Task: estimate the a switching path (energies and Berry phases in r2SCAN) result for orthorhombic LiBe₂BS₄ (Pmn2₁).
Answer: ideal polarisation reversal field 61.6 MV/cm

Q: What does DFT (r2SCAN) give for orthorhombic Ca₂NiAs (Amm2)?
A: The cell volume per atom is 23.0 A^3/atom.

Q: What does r2SCAN+rVV10 give for tetragonal RbLiSe (P4/nmm)?
A: The magnetic moment per atom is 0.00 Bohr magnetons per atom.

Task: estimate the PET-MAD, harmonic, on a structure that the potential relaxed and DFT didn't result for Sr2Hg (P4/mmm).
Answer: wavenumber of the lowest-lying q = 0 optical phonon computed with an ML potential (negative for an unstable mode) 34 1/cm, highest zone-centre mode wavenumber from an ML force field neglecting LO/TO splitting 117 1/cm, lowest phonon frequency at cell-doubling wavevectors from a machine-learning potential (negative if imaginary) 15 1/cm, most negative phonon frequency (MLIP, 0 if no imaginary modes) 0 1/cm, maximum phonon frequency (machine-learning potential) 127 1/cm and average phonon frequency from a machine-learning interatomic potential 72 1/cm